Mg4InGa3Sb4Se4(11-21) surface (P3m1, No. 156) by r2SCAN+rVV10 (remark: may be polar) → surface formation energy 0.62 J/m²
Na2BeF4 (Ama2) by DFT (r2SCAN) (remark: without LO-TO splitting) → maximum zone-center phonon frequency (no LO-TO splitting) 884 1/cm
Sr2Te5Cl2 (Cmcm, No. 63) by r2SCAN+rVV10 → E_f -1.34 eV per atom
Ca3Mg2Cu2Sb4 (P-3m1), (10-12) surface by DFT (r2SCAN) → surface formation energy 0.65 J/m²
intermetallic ThMgRh2 (Fm-3m, No. 225) by r2SCAN+rVV10 → atomic volume 19.0 Å³ per atom
NaAsS2 (Cc, No. 9) by r2SCAN+rVV10 → G 12 GPa, tensile modulus 30 GPa
beryllium vanadium nitride Be2VN3 (P1, No. 1) by DFT (r2SCAN) → atomic volume 8.7 Å³ per atom
zirconium titanium nitride ZrTiN2 (I4_1/amd, No. 141), spin-orbit: if heavy by r2SCAN with the coupling to phonons → linear specific heat coefficient γel (r2SCAN, incl. any SOC correction) 7.74 mJ/(mol K²)